Compound, Symmetry, Method, Plasma frequency ωp [eV], Root-mean-square Fermi velocity [×10⁵ m/s], Product of electrical resistivity ρ and carrier mean free path λ [×10⁻¹⁶ Ω m²], Minimum unscreened plasma frequency [eV], Plasma frequency along the direction where it is highest [eV], ρ × λ (best axis) [×10⁻¹⁶ Ω m²]
Ca1 Mg6 Y1, Amm2, r2SCAN, 4.14, 5.16, 15.7, 3.98, 4.22, 15.5